DFT results

| formula | method | first level above the valence edge [eV] | last level's depth under the conduction edge [eV] | log10 of the dark current [A/cm²] |
|---|---|---|---|---|
| Te–Ga in 4 µm of silicon, doped to 1e15 cm⁻³ | VASP (PBE, one k-point) | 0.836 | 0.318 | -19.6 |